DFT results

We ran DFT-r2SCAN on CaCO3 (C2) and found that its net magnetization is 0.00 μB/atom.

When Mg₅Bi₄Y₁₅AsSe₁₅ (P4/mmm, no. 123) is calculated with r²SCAN+rVV10, the atomic volume is 25.2 Å³/atom.

We ran DFT-r2SCAN on the NbMgO₃ (112̄0) surface (R3̄, no. 148) and found that its E_surf is 1.10 J/m2.

We ran r²SCAN+rVV10 on MgCs₂GeTe₄ (C2/c, no. 15) (temperature: 300) and found that its Γ_4ph/Γ_total of heat-carrying phonons at 300 K (r2SCAN, BTE) is 21.2 % and its r2SCAN BTE mean free path Λ50 at 50% thermal conductivity accumulation at 300 K is 8.6 nm.

When SnONH (P2₁/m, no. 11) is calculated with HSE06+D3, the E_f is -0.76 eV atom⁻¹.

When Mg4TiN4 (P-1) is calculated with DFT-r2SCAN, the net magnetization is 0.00 μB/atom.

We ran DFT-r2SCAN on the RhLa₆O₁₂ (101̄0) surface (R3̄, no. 148) and found that its E_surf is 0.89 J/m2.

When Si3C2 (I41/amd) is calculated with r²SCAN+rVV10, the net magnetization is 0.00 μB/atom.

When LiSi3B2 (Cm) is calculated with DFT-r2SCAN, the modulus of rigidity is 54 GPa and the Young's modulus E is 139 GPa.

We ran r²SCAN+rVV10 on KNaV2Mo2O12 (P1) and found that its atomic volume is 12.7 Å³/atom.

When WDy₂O₆ (C2/c, no. 15) is calculated with DFT-r2SCAN, the bulk modulus is 134 GPa.

We ran DFT-PBEsol on MoNiN₂ (P6₃/mmc, no. 194) (compare: mixture) and found that its band gap calculated with the PBEsol functional is 0.00 eV.

We ran a fit to the RPA's screening (on r²SCAN's bands) on ZnGaAsS (R3m) and found that its range-separation parameter is 1.24 Å⁻¹.

We ran Boltzmann equation in PET-MAD, on a structure that the potential relaxed and DFT didn't on CsBaIn2P3O12 (P213) (temperature: 300) and found that its mean LTC at 300 K (phonon Boltzmann equation, machine-learned force field) is 0.93 W m⁻¹ K⁻¹, its lattice thermal conductivity along the most conductive direction at 300 K from the Boltzmann transport equation with a machine-learned potential is 0.93 W m⁻¹ K⁻¹, its min. principal κL (300 K, BTE, MLIP) is 0.93 W m⁻¹ K⁻¹, its MLIP-based Boltzmann-transport lattice thermal conductivity anisotropy (highest/lowest direction) at 300 K is 1.00, its directionally averaged lattice thermal conductivity κL of the isotopically pure crystal at 300 K from the phonon BTE with an ML potential is 0.93 W m⁻¹ K⁻¹ and its mode-averaged relative phonon linewidth ⟨Γ/ω⟩ (MLFF + BTE, 300 K) is 5.28 %.

When CuC₅O₂N₂H₃Br (Pmc2₁, no. 26) (double counting: following, kelvin: 600, wavelength: 633) is calculated with r²SCAN+DMFT at 600 K with no U on the anions, the Eg from paramagnetic DMFT optics is 0.0 eV and the reflectivity at 633 nm (DMFT) is 11 %.

When TiLaN₂ (Pnma, no. 62) is calculated with DFT-PBEsol, the atomic volume is 13.3 Å³/atom.